DFT results

compound & case & functional & remark & ²⁷Al principal hyperfine constant A_ii (smallest in magnitude) [MHz] & intermediate-magnitude principal value of the ²⁷Al hyperfine tensor [MHz] & principal ²⁷Al hyperfine coupling of largest magnitude [MHz] \\
\hline
w-AlN & pair made of a H interstitial and C substituting for N, charge -1, spin 1/2, about Cs symmetry, nucleus: Al with 3 N at 1.90 to 1.91 Å and 1 C at 1.91 Å, 2.31 Å from the atom with the most spin, mean of 2 alike & HSE06 & this charge is never the stable one; the isotropic part lacks core polarization & 19.1 & 19.4 & 26.8 \\
α-Al2O3 & pair made of the Al vacancy and F substituting for O, charge -1, spin 1/2, about C1 symmetry, nucleus: Al with 6 O at 1.83 to 1.99 Å, 1.93 Å from the atom with the most spin & HSE06 & the isotropic part lacks core polarization & -21.1 & -24.7 & -24.9 \\